Within DFT (r2SCAN), SrTa2O6 [Pbam] is found to have an ω_max(Γ) of the simulation cell of 867.7 cm^-1.
BaCdCu2Hg [F222] was studied in PET-MAD-S 1.6 (machine-learned potential), where its ω_max(Γ) of the simulation cell equals 174.2 cm^-1.